Simulation summary

PbSiGe₂ in #156 by MACE-MPA-0 (machine-learned potential) -> E_form 0.23 eV per atom